DFT results

r²SCAN ΔSCF predicts that an O atom (neighbours Ga at 1.91 Å (which has 4 O), In at 1.99 Å (4 O), In at 2.04 Å (5 O); 2.8 Å from the defect) at an O vacancy holding one H (charge +1; as H on metal; the missing O was bonded to 2 In and 1 Ga; nearest metals Ga at 1.8 Å, In at 2.3 Å, In at 2.7 Å, Zn at 3.2 Å and In at 3.5 Å) in amorphous InGaZnO4 of low density (4.75 g/cm³) (remark: not checked against measurements; a learned potential made the glass; without the cell's charged background, about 0.2 eV higher per unit of positive charge) has a core-electron binding energy shift ΔCEBE of O 1s from the O mean in the defect-free film of 0.34 eV.